[PET-OMat-S (machine-learned potential)] Ir1 Ni2 Ru1 Si4 Zr2 (C222) (remark: without LO-TO splitting): highest Γ-point phonon frequency = 499 cm⁻¹
[PBE] K1 Li1 S3 Zr1 (Cmcm): crystal density = 2.873 g cm⁻³, avg. NN distance r_NN = 2.520 Å, lattice constant a = 3.822 Å, unit-cell parameter b = 14.10 Å, lattice constant c = 10.02 Å, average distance from the Li site to its 4 nearest neighbors = 2.327 Å
[PET-OMat-S (machine-learned potential)] Ni1 Se2 Zn1 (R-3m) (remark: without LO-TO splitting): highest Γ-point phonon frequency = 203 cm⁻¹
[PBE] Be2 Cl1 N2 Sc1 (P-6m2): ΔH_f = -1.11 eV/atom
[PBE] c-boron nitride: bulk modulus B_0 = 373 GPa [expt.: bulk modulus 358 GPa (zincblende)]
[r²SCAN] Cu2 Rb2 Se1 Te1 (P4mm): crystal density = 5.142 g cm⁻³, avg. NN distance r_NN = 2.912 Å, lattice constant a = 4.537 Å, lattice constant c = 7.917 Å, average distance from the Rb site to its 9 nearest neighbors = 3.523 Å
[r²SCAN] Hf1 Mo1 N2 (P4/mmm): V/N = 10.8 Å³/atom
[PBE] Co1 Fe1 Mn1 Pt1 (Pmmm), -1% biaxial strain in the (100) plane: theoretical electronic band gap = 0.00 eV
[LDA] Cu2 Sc1 (I4/mmm), +1.6% biaxial strain in the (001) plane (remark: without LO-TO splitting): highest Γ-point phonon frequency = 273 cm⁻¹
[MS2] Hg (P6/mmm): near-Fermi-level density of states (DOS, window half-width ≈ 0.2 eV) = 0.249 states/eV per atom, average v_F = 11.54 10⁵ m/s
[PBE+D3(BJ)] ordered Hf₀.₅Ti₀.₅Cl₄ (P2), +1.5% uniaxial strain along [001]: static dielectric constant ε_0 = 6.2
[r²SCAN] C4 Si3 Ti1 (P3m1), at 4.5 GPa: theoretical electronic band gap = 1.06 eV